Simulation summary

Electrons in BaSn2F6 (C2/c) was studied in r2SCAN+SOC, where its Seebeck coefficient S at T = 900 K and doping concentration 1e+18 cm⁻³ equals -752 μV/K, its Seebeck coefficient S at T = 900 K and doping concentration 1e+19 cm⁻³ equals -554 μV/K, its Seebeck coefficient S at T = 900 K and doping concentration 1e+20 cm⁻³ equals -355 μV/K and its Seebeck coefficient S at T = 900 K and doping concentration 1e+21 cm⁻³ equals -158 μV/K.
Within HSE06+SOC, electrons in orthorhombic CaO₂ (calcium oxide) (Pna2₁) is found to have a Seebeck coefficient S at T = 900 K and doping concentration 1e+18 cm⁻³ of -853 μV/K, a Seebeck coefficient S at T = 900 K and doping concentration 1e+19 cm⁻³ of -655 μV/K, a Seebeck coefficient S at T = 900 K and doping concentration 1e+20 cm⁻³ of -456 μV/K and a Seebeck coefficient S at T = 900 K and doping concentration 1e+21 cm⁻³ of -259 μV/K.
Within HSE06+SOC, holes in tetragonal TaP (tantalum phosphide) (I4₁md) is found to have a Seebeck coefficient S at T = 900 K and doping concentration 1e+18 cm⁻³ of -19 μV/K, a Seebeck coefficient S at T = 900 K and doping concentration 1e+19 cm⁻³ of -16 μV/K, a Seebeck coefficient S at T = 900 K and doping concentration 1e+20 cm⁻³ of 13 μV/K and a Seebeck coefficient S at T = 900 K and doping concentration 1e+21 cm⁻³ of 62 μV/K.
Holes in B2 AgF was studied in r2SCAN+SOC (remark: The undoped crystal's own electrons and holes change the coefficient by 10 μV/K or more up to 10²¹ per cm³ at 300 K, up to 10²¹ at 600 K and up to 10²¹ at 900 K, and the second set's often at heavier doping and lower temperature too. Those values, of which some even have their sign reversed, hang on the overlap, and on giving electrons and holes the same relaxation time. r2SCAN can close a real gap. HSE06 gives these bands a gap of 1.18 eV), where its Seebeck coefficient S at T = 900 K and doping concentration 1e+18 cm⁻³ equals -39 μV/K, its Seebeck coefficient S at T = 900 K and doping concentration 1e+19 cm⁻³ equals -38 μV/K, its Seebeck coefficient S at T = 900 K and doping concentration 1e+20 cm⁻³ equals -21 μV/K and its Seebeck coefficient S at T = 900 K and doping concentration 1e+21 cm⁻³ equals 124 μV/K.
Holes in tetragonal La₂Pd₂O₅ (lanthanum palladium oxide) (P4₂/m) was studied in r2SCAN+SOC (remark: The undoped crystal's own electrons and holes change the coefficient by 10 μV/K or more up to 10¹⁸ per cm³ at 900 K, and the second set's often at heavier doping and lower temperature too. Those values hang on the gap, and on giving electrons and holes the same relaxation time. r2SCAN usually makes a gap too narrow. HSE06 gives these bands a gap of 2.84 eV; The holes are so heavy that they may hop rather than move in bands, which the calculation assumes), where its Seebeck coefficient S at T = 900 K and doping concentration 1e+18 cm⁻³ equals 735 μV/K, its Seebeck coefficient S at T = 900 K and doping concentration 1e+19 cm⁻³ equals 627 μV/K, its Seebeck coefficient S at T = 900 K and doping concentration 1e+20 cm⁻³ equals 430 μV/K and its Seebeck coefficient S at T = 900 K and doping concentration 1e+21 cm⁻³ equals 234 μV/K.
Electrons in chalcopyrite ZnGeP₂ (I4̄2d) was studied in r2SCAN+SOC, where its Seebeck coefficient S at T = 900 K and doping concentration 1e+18 cm⁻³ equals -699 μV/K, its Seebeck coefficient S at T = 900 K and doping concentration 1e+19 cm⁻³ equals -502 μV/K, its Seebeck coefficient S at T = 900 K and doping concentration 1e+20 cm⁻³ equals -310 μV/K and its Seebeck coefficient S at T = 900 K and doping concentration 1e+21 cm⁻³ equals -149 μV/K.
Holes in tetragonal Y₂Ti₂O₅S₂ (I4/mmm) was studied in r2SCAN+SOC (remark: The undoped crystal's own electrons and holes change the coefficient by 10 μV/K or more up to 10¹⁸ per cm³ at 900 K, and the second set's often at heavier doping and lower temperature too. Those values hang on the gap, and on giving electrons and holes the same relaxation time. r2SCAN usually makes a gap too narrow. HSE06 gives these bands a gap of 1.91 eV), where its Seebeck coefficient S at T = 900 K and doping concentration 1e+18 cm⁻³ equals 557 μV/K, its Seebeck coefficient S at T = 900 K and doping concentration 1e+19 cm⁻³ equals 518 μV/K, its Seebeck coefficient S at T = 900 K and doping concentration 1e+20 cm⁻³ equals 328 μV/K and its Seebeck coefficient S at T = 900 K and doping concentration 1e+21 cm⁻³ equals 171 μV/K.
Holes in SiTe (Cm) was studied in r2SCAN+SOC (remark: The undoped crystal's own electrons and holes change the coefficient by 10 μV/K or more up to 10¹⁸ per cm³ at 600 K and up to 10¹⁹ at 900 K, and the second set's often at heavier doping and lower temperature too. Those values, of which some even have their sign reversed, hang on the gap, and on giving electrons and holes the same relaxation time. r2SCAN usually makes a gap too narrow. HSE06 gives these bands a gap of 0.92 eV), where its Seebeck coefficient S at T = 900 K and doping concentration 1e+18 cm⁻³ equals -33 μV/K, its Seebeck coefficient S at T = 900 K and doping concentration 1e+19 cm⁻³ equals 299 μV/K, its Seebeck coefficient S at T = 900 K and doping concentration 1e+20 cm⁻³ equals 291 μV/K and its Seebeck coefficient S at T = 900 K and doping concentration 1e+21 cm⁻³ equals 122 μV/K.
Electrons in rock salt SrO was studied in HSE06+SOC, where its Seebeck coefficient S at T = 900 K and doping concentration 1e+18 cm⁻³ equals -657 μV/K, its Seebeck coefficient S at T = 900 K and doping concentration 1e+19 cm⁻³ equals -459 μV/K, its Seebeck coefficient S at T = 900 K and doping concentration 1e+20 cm⁻³ equals -265 μV/K and its Seebeck coefficient S at T = 900 K and doping concentration 1e+21 cm⁻³ equals -100 μV/K.
Electrons in tetragonal AgBiCr₄O₁₄ (silver bismuth chromium oxide) (I4) was studied in HSE06+SOC (remark: The electrons are so heavy that they may hop rather than move in bands, which the calculation assumes), where its Seebeck coefficient S at T = 900 K and doping concentration 1e+18 cm⁻³ equals -817 μV/K, its Seebeck coefficient S at T = 900 K and doping concentration 1e+19 cm⁻³ equals -619 μV/K, its Seebeck coefficient S at T = 900 K and doping concentration 1e+20 cm⁻³ equals -421 μV/K and its Seebeck coefficient S at T = 900 K and doping concentration 1e+21 cm⁻³ equals -223 μV/K.
Electrons in rhombohedral pyrochlore La₃Zn₂Sb₃O₁₄ was studied in HSE06+SOC, where its Seebeck coefficient S at T = 900 K and doping concentration 1e+18 cm⁻³ equals -510 μV/K, its Seebeck coefficient S at T = 900 K and doping concentration 1e+19 cm⁻³ equals -314 μV/K and its Seebeck coefficient S at T = 900 K and doping concentration 1e+20 cm⁻³ equals -137 μV/K.
Within r2SCAN+SOC, holes in monoclinic Al₄SiO₈ (C2/m) (remark: The holes are so heavy that they may hop rather than move in bands, which the calculation assumes) is found to have a Seebeck coefficient S at T = 900 K and doping concentration 1e+18 cm⁻³ of 806 μV/K, a Seebeck coefficient S at T = 900 K and doping concentration 1e+19 cm⁻³ of 607 μV/K, a Seebeck coefficient S at T = 900 K and doping concentration 1e+20 cm⁻³ of 409 μV/K and a Seebeck coefficient S at T = 900 K and doping concentration 1e+21 cm⁻³ of 211 μV/K.
Electrons in cubic SrSnF₆ (strontium tin fluoride) (Fm3̄m) was studied in HSE06+SOC, where its Seebeck coefficient S at T = 900 K and doping concentration 1e+18 cm⁻³ equals -587 μV/K, its Seebeck coefficient S at T = 900 K and doping concentration 1e+19 cm⁻³ equals -390 μV/K, its Seebeck coefficient S at T = 900 K and doping concentration 1e+20 cm⁻³ equals -201 μV/K and its Seebeck coefficient S at T = 900 K and doping concentration 1e+21 cm⁻³ equals -62 μV/K.
Electrons in monoclinic Au₂HfTe₃ (gold hafnium telluride) (C2/m) was studied in HSE06+SOC, where its Seebeck coefficient S at T = 900 K and doping concentration 1e+18 cm⁻³ equals -164 μV/K, its Seebeck coefficient S at T = 900 K and doping concentration 1e+19 cm⁻³ equals -447 μV/K, its Seebeck coefficient S at T = 900 K and doping concentration 1e+20 cm⁻³ equals -307 μV/K and its Seebeck coefficient S at T = 900 K and doping concentration 1e+21 cm⁻³ equals -115 μV/K.
Within r2SCAN+SOC, holes in hexagonal SrAl₂O₄ (strontium aluminum oxide) (P6₃) is found to have a Seebeck coefficient S at T = 900 K and doping concentration 1e+18 cm⁻³ of 800 μV/K, a Seebeck coefficient S at T = 900 K and doping concentration 1e+19 cm⁻³ of 602 μV/K, a Seebeck coefficient S at T = 900 K and doping concentration 1e+20 cm⁻³ of 404 μV/K and a Seebeck coefficient S at T = 900 K and doping concentration 1e+21 cm⁻³ of 209 μV/K.
Within HSE06+SOC, electrons in trigonal Li₃YBi₂ intermetallic (P3̄m1) is found to have a Seebeck coefficient S at T = 900 K and doping concentration 1e+18 cm⁻³ of -24 μV/K, a Seebeck coefficient S at T = 900 K and doping concentration 1e+19 cm⁻³ of -26 μV/K, a Seebeck coefficient S at T = 900 K and doping concentration 1e+20 cm⁻³ of -44 μV/K and a Seebeck coefficient S at T = 900 K and doping concentration 1e+21 cm⁻³ of -90 μV/K.